Simulation summary

| Formula | Space group | Case | Functional | Remark | Result | experiment |
|---|---|---|---|---|---|---|
| In2GaAlN4 | P3m1, no. 156 | P3m1 ordering, 10% unlike pairs | DFT-PBEsol | - | volume 13.2 Å³/atom | - |
| La5YO9 | Cm, no. 8 | - | DFT-r2SCAN | doubtful | mh* (harmonic average over directions) 2.341 m0 | - |
| WMoN2 | C2/m, no. 12 | +1% uniaxial strain parallel to [010] | DFT-PBE | - | energy difference ΔE with respect to the unstrained lattice 1.377 meV atom⁻¹; axial stress under uniaxial loading (tensile positive) 4.910 GPa | - |
| InSe | P63/mmc, no. 194 | - | revTPSS | - | calculated Eg 0.00 eV | InSe (phase not stated): band gap 1.32 eV (0 K) |
| Bi2FeNiO6 | R3 | +1.5% uniaxial strain along [0001] | SevenNet-l3i5 (machine-learned potential) | - | volume 12.9 Å³/atom | - |
| paraelectric LiNbO3 | - | - | DFT-PBEsol | - | relative total energy (R-3 phase taken as zero) 0.73 meV atom⁻¹ | - |
| Hf3ZrN4 | C2/c, no. 15 | - | LAK | doubtful: it includes the strain energy of another functional's geometry | energy relative to the C2/m ordering with 42% unlike pairs -0.216 meV atom⁻¹ | - |
| ZrPd3Si2Ge2 | Pm | - | DFT-PBE | - | N(E) within ~0.2 eV of EF 0.497 states/eV per atom | - |